We ran r²SCAN on hexagonal Ta2N (space group #162) and found that its cell volume per atom is 13.3 Å³/atom. We ran r²SCAN on sodium lead tin fluoride (Na2PbSnF6) (space group #146) and found that its heat of formation is -2.65 eV/atom. We ran r2SCAN, for the best-conducting or the mean polarisation on Sr2N (space group R-3m) and found that its ħω at interband Im ε = 1 (best-conducting or mean polarization) is 1.48 eV and its ħω_p of the lowest plasmon (most conductive polarisation or polarisation average) is 1.24 eV. When 1T-PdSe2 (space group #164) is calculated with r2SCAN+rVV10, the hyperbolic bandwidth is 0.00 eV, the CIELAB chroma C*_ab is 2, the L* is 87, the color coordinate a* is -2, the CIELAB b* is 0.00 and the smallest principal value of ħω_p is 4.22 eV. When BaLuCuS3 (space group Cmcm) (temperature: 300) is calculated with Boltzmann equation in PET-MAD, on a structure that the potential relaxed and DFT didn't, the average lattice thermal conductivity at room temperature from the Boltzmann transport equation with a machine-learned potential is 3.17 W m⁻¹ K⁻¹, the lattice thermal conductivity (LTC) along the highest-LTC direction, MLFF-based BTE, 300 K is 4.67 W m⁻¹ K⁻¹, the lattice contribution to the thermal conductivity at room temperature, minimized over direction (Boltzmann equation, ML interatomic potential) is 2.12 W m⁻¹ K⁻¹, the highest-to-lowest directional ratio of lattice thermal conductivity κ_l at room temperature obtained by solving the BTE with a machine learning potential (MLP) is 2.20, the directionally averaged lattice thermal conductivity κ_L of the isotopically pure crystal at room temperature from the phonon BTE with an ML potential is 3.20 W m⁻¹ K⁻¹ and the mean relative phonon linewidth at room temperature (BTE, machine-learning potential) is 1.7 %. We ran r2SCAN+rVV10 on ordered Ba0.5Sr0.5Cu (space group #160) and found that its mass density is 4.48 g/cm3, its decomposition energy (negative if stable) is 3 meV per atom, its energy of cohesion is 3.14 eV/atom and its Fermi-level density of states is 0.46 per eV per atom. We ran rev-vdW-DF2 on Y2MgGa2 intermetallic (space group #127) and found that its net magnetization is 0.00 μB/atom. We ran r²SCAN on bismuth indium sulfide (BiInS3) (space group #160) and found that its electron band mass is 0.41 m_0.